Calculated properties

1. PtAuAg$_2$ in P$\bar{3}$m1, superlattice with a 3 + 3 repeat: DFT (PBEsol) E$_{form}$ -0.04 eV atom⁻¹
2. Sc$_4$Mn$_2$Fe$_2$Si$_3$Ge in Pm, superlattice with a 4 + 4 repeat: DFT (PBEsol) density of states within about 0.4 eV of the Fermi energy 0.798 states/eV per atom, spin polarization around the Fermi energy -11.71 %, highest spin moment of any atom 1.634 μB
3. TaTiRu2 in Pmma, 1 + 1 superlattice: DFT (PBEsol) atomic volume 15.0 Å³/atom
4. Ta$_6$GaPt in Pm$\bar{3}$: DFT (r2SCAN) E$_{form}$ -0.29 eV atom⁻¹
5. MgCdScN in P2/c, 2 + 2 superlattice: hybrid DFT (HSE06) E$_{form}$ 0.04 eV atom⁻¹
6. AgPN2 in I-42d: DFT (PBEsol) atomic volume 10.9 Å³/atom
7. Cs2LuScTe4 in R-3m, 1 + 1 superlattice: hybrid DFT (HSE06) effective mass of electrons 0.54 mₑ
8. LiNaNb$_2$Se$_6$ in Amm2: AM05 harmonic mean of the directional hole effective masses 0.763 mₑ
9. 2H-stannic sulfide in P$\bar{3}$m1: HSE06+D3 atomic volume 23.4 Å³/atom
10. USbAsO6 in C2/m, 2 + 2 superlattice: r2SCAN+D3(BJ) theoretical bandgap energy 1.18 eV
11. rutile-type zirconium oxide: hybrid DFT (HSE06) mass density 5.340 g/cm^3, avg. NN distance r$_{NN}$ 2.101 Å, unit-cell parameter a 4.857 Å, c lattice constant 3.249 Å, average distance from Zr to its 6 nearest neighbors 2.101 Å; vs measured: ZrO2 (phase not stated): density = 6.1 g/cm³ (ceramic, hot isostatically pressed)
12. HgCu$_2$SbSe$_4$ in I$\bar{4}$2m: hybrid DFT (HSE06) (remark: doubtful: it includes the strain energy of another functional's geometry) E$_{form}$ -0.22 eV atom⁻¹